DFT results

r2SCAN gives cinnabar (HgS) (space group P3221) ((0001) biaxial strain, ε = -1%) a me* of 0.54 m_e. Experiment gives unstrained HgS (sphalerite, F-43m) an electron mass of 0.045 m_e. PET-MAD-S 1.6 (machine-learned potential) predicts that Sc3InN4 (space group R-3m) (-1.5% uniaxial strain along [0001]) has a total energy per atom referenced to zero strain of 2.886 meV atom⁻¹ and a uniaxial tensile stress (negative in compression) of -5.470 GPa.